First-principles data

Q: What does HSE06-D3(BJ)//r2SCAN+rVV10 give for the reaction O-Si(SiCl3)Cl2* + H2O → O-SiCl2(OH)* + SiHCl3 (co-reactant's ligand exchange; following O-H* + Si2Cl6 → O-Si(SiCl3)Cl2* + HCl; the grafted Si is bonded to one O of the surface; SiCl3 = trichlorosilyl) on α-cristobalite SiO2(101) surface with 4.9 single silanol groups/nm² (1.63 nm² supercell) (remark: r2SCAN+rVV10 missed its lab check on barriers; a higher saddle may lie on the way; other bonds change too)?
A: The activation energy E_a measured from the adsorbed state is 1.87 eV, the TS energy relative to isolated reactants is 1.18 eV and the activation barrier for the reverse reaction, starting from the adsorbed products is 2.44 eV.